Calculated properties

| Formula | Symmetry | Case | Method | Remark | Result |
|---|---|---|---|---|---|
| Ti8InC4 | I4/m | - | GGA-PBEsol | - | density of states within about 0.4 eV of the Fermi energy 0.606 states/eV per atom |
| CaLa$_3$Pt$_2$Si$_2$ | Cm | - | HSE06 | - | density of states within about 0.4 eV of the Fermi energy 0.571 states/eV per atom |
| Ba$_3$Fe$_2$CuO$_8$ | Pmmm | - | r²SCAN | - | density of states within about 0.4 eV of the Fermi energy 0.170 states/eV per atom; spin polarisation near the Fermi level 23.44 %; largest local spin magnetic moment μ$_{spin}$ 3.513 μ_B |
| GaBNSb | P3m1 | at 3 GPa | r²SCAN+rVV10 | - | density of states within about 0.4 eV of the Fermi energy 0.135 states/eV per atom |
| MnFe9CoPt | I4/mmm | I4/mmm order with 0% unlike pairs | GGA-PBEsol | - | density of states within about 0.4 eV of the Fermi energy 1.003 states/eV per atom; spin polarisation near the Fermi level 3.84 %; largest local spin magnetic moment μ$_{spin}$ 2.518 μ_B; ΔE relative to the P4mm configuration -1.585 meV atom⁻¹ |
| FeS2I | C2/m | - | GAM | - | density of states within about 0.4 eV of the Fermi energy 0.889 states/eV per atom; largest local spin magnetic moment μ$_{spin}$ 1.200 μ_B |
| Zr2IrCo | R-3m | on the lattice of Ti2IrCo | HSE06 | - | density of states within about 0.4 eV of the Fermi energy 0.325 states/eV per atom; largest local spin magnetic moment μ$_{spin}$ 1.698 μ_B |
| TaCu3Al2 | P63/mmc | - | HSE12+SOC | - | density of states within about 0.4 eV of the Fermi energy 0.234 states/eV per atom |
| LaAu$_7$O$_{12}$ | Im$\bar{3}$ | - | revTPSS | - | density of states within about 0.4 eV of the Fermi energy 0.290 states/eV per atom |
| CoIrAl | F$\bar{4}$3m | spins parallel | r²SCAN | - | density of states within about 0.4 eV of the Fermi energy 0.459 states/eV per atom; spin polarisation near the Fermi level -37.82 %; largest local spin magnetic moment μ$_{spin}$ 2.104 μ_B |
| Hf3Zr2MnGaSb2 | Amm2 | spins alternating (001) planes | r²SCAN | - | density of states within about 0.4 eV of the Fermi energy 0.470 states/eV per atom; largest local spin magnetic moment μ$_{spin}$ 4.185 μ_B; E − E$_{FM}$ (FM-initialized reference) -9.77 meV per Mn atom |
| Hf$_6$TiMnPd$_4$ | I4mm | +3% shear strain between [110] and [001] | r²SCAN | not the ground state; doubtful | density of states within about 0.4 eV of the Fermi energy 0.689 states/eV per atom; spin polarisation near the Fermi level 5.66 %; largest local spin magnetic moment μ$_{spin}$ 3.658 μ_B |